formula, space group, system, method, remark, result
SrCaAu₂Zn₂, P3̄m1, "(112̄0) slab, t_film = 6.8 Å", HSE, -, work function 3.25 eV
LaOsGe3, I4mm, "(100) surface, 8.8 Å film", HSE, -, work function 4.27 eV
Zn₄SSe₃, Cm, -, GGA-PBEsol, -, lattice constant a 6.818 Å; lattice constant b 3.940 Å; lattice constant c 13.06 Å; density 5.098 g/cm³; mean distance to the nearest neighbour 2.393 Å; mean distance from Se to its 4 nearest neighbours 2.429 Å
Hf₆NiSe₂, P31m, -, HSEsol, -, density of states within about 0.4 eV of the Fermi level 0.456 states/eV per atom
HfNb2Zr3GeSi2, Amm2, -, HSE, -, volume 18.6 Å³ per atom
D03 Fe₃Si, -, "In_Si, In doping level: 25%", GGA-PBEsol, -, density of states within about 0.4 eV of the Fermi level 0.918 states/eV per atom; spin polarisation near the Fermi level -2.97 %; net spin moment of the cell 20.77 μB; largest spin moment on one atom 2.591 μB
perovskite YGaO₃, Pnma, "Ge_O (4-fold site), substituted fraction x = 1/24", SCAN+rVV10, doubtful: it includes the strain energy of another functional's geometry, substitution energy 10.56 eV
hexagonal Pt₂Si, -, -, optB86b-vdW, doubtful, density of states within about 0.4 eV of the Fermi level 0.230 states/eV per atom
TiAuAl₂, P4/mmm, "Va_Au⁰, 32-atom simulation cell", v2-sregTM, -, density of states within about 0.4 eV of the Fermi level 0.541 states/eV per atom
Pt₃Zn₂, P4/mmm, "(1 1 0) slab, t_film = 7.9 Å", HSE, doubtful: it includes the strain energy of another functional's geometry, surface energy 1.72 J/m²
CsLaTe2, R3m, "(11-20) surface, 9.3 Å film", r²SCAN, -, surface energy 0.41 J/m²
Ir2Co2NiAl5, P2/m, "(110) surface, 10.6 Å film", r²SCAN, -, density of states within about 0.2 eV of the Fermi level 0.518 states/eV per atom